Simulation summary

LAK gives orthorhombic ordered GaAs0.25Sb0.75 in Amm2, No. 38 (remark: doubtful: it includes the strain energy of another functional's geometry) a formation energy of -0.29 eV per atom.